DFT results

formula & case & method & remark & result \\
\hline
unsupported 8-cation-layer HfO2 (100) slab cleaved from the tetragonal P42/nmc phase & indexed on a 3.6 × 3.6 × 5.2 Å cell, with 1 × (O added as a peroxide) on each face per 37 Å² cell & r2SCAN+rVV10 & not checked against measurements; it may have no barrier to the lower form; rough, as the bare film leaves this phase; only metastable & peroxide formation energy per added O, referenced to the clean slab and O2 (negative = exothermic) 0.703 eV \\
unsupported 6-cation-layer (001) slab cleaved from ferroelectric o-Hf0.5Zr0.5O2 (Pca21) & polar axis c, Hf and Zr in alternate planes, with 2 NH3 taken up on each face per 26 Å² cell, faces named by its polarization as cut & one-shot HSE06 on r2SCAN+rVV10 orbitals and geometries & not checked against measurements; the film left that phase as it relaxed, and what it became depends on the search; rough, as the bare film leaves this phase & adsorption energy per NH3 relative to the bare film (negative if favorable) -0.632 eV \\
unsupported 8-cation-layer (111) slab cleaved from ferroelectric o-ZrO2 (Pca21) & polar axis c, with 4 H2O taken up on each face per 46 Å² cell & one-shot HSE06 on r2SCAN+rVV10 orbitals and geometries & the same calculation in r2SCAN+rVV10 missed its lab check; includes the effect of the field from its faces' net charge & adsorption energy per H2O relative to the bare film (negative if favorable) -0.963 eV \\
(0001) slab in vacuum with 2 cation layers cleaved from bulk wurtzite ZnO (space group P6_3mc) & 2×2 cell, with 2 × (F⁻ added on the positive face and H⁺ added on the negative face) per 36 Å² cell & HSE06 on r2SCAN+rVV10 geometries & not checked against measurements; rough, as the bare film leaves this phase & adsorption energy ΔE_ads of HF on the bare slab, normalized per pair of surface charges added (negative if stabilizing) -0.947 eV \\
a free-standing (0001) film of 4 cation layers cut from wurtzite (P63mc) GaN & 2×2 cell, with 3 × (OH⁻ added on the positive face and H⁺ added on the negative face) per 35 Å² cell & one-shot HSE06 on r2SCAN+rVV10 orbitals and geometries & not checked against measurements; rough, as the bare film leaves this phase & adsorption energy ΔE_ads of H2O on the bare slab, normalized per pair of surface charges added (negative if stabilizing) -2.886 eV \\